First-principles data

Formula; System; Functional; Remark; Relative electronic energy of the pre-reactive complex (separated reactants set to zero) [kJ mol⁻¹]; Electronic energy of intermediate IM (target bond cleaved, entering group bonded to the central atom) measured from the separated-reactant limit [kJ mol⁻¹]; Electronic energy of TS2 (H transfer) relative to the separated reactants [kJ mol⁻¹]; Eel(product complex) − Eel(separated reactants) [kJ mol⁻¹]
Ge–Ge bond scission in Ge(GeH₃)(SiH₃)(OH)-GeH₃ (SiGe cluster model) by aqueous F⁻; 3 further explicit waters, etchant at 1 mol/L, direct path with no adduct; ωB97M-V/SMD//B3LYP-D4; this method missed its lab check; -44.3; 40.4; 84.7; -16.6